Calculations on LaZr2Ga2 [I4/mmm] with WC yield a density of states within about 0.2 eV of the Fermi level of 1.227 states/eV per atom. With HISS, we obtain for VTiSiC3 [P3m1] a lowest optical phonon at the zone centre (negative if imaginary) of 118.6 cm⁻¹.